First-principles data

DFT (PBEsol) run on Mn2Ni3Au3 (P-4m2) finished: magnetic moment = 1.14 μB/atom
DFT (PBEsol) run on orthorhombic MoN8Nb7 (Pmm2), +0.8% (010) biaxial strain finished: density of states within about 0.4 eV of the Fermi energy = 0.240 states/eV per atom, strain-induced change in total energy = 2.869 meV/atom, average of the two in-plane principal stresses (tension taken as positive) = 5.669 GPa
rev-vdW-DF2 run on WMoTe4 (P-6m2) finished: bulk modulus K = 40 GPa
DFT (r2SCAN) run on tetragonal Al2Cu (I4/mmm), pressure: 6 GPa finished: density of states within about 0.2 eV of the Fermi energy = 0.349 states/eV per atom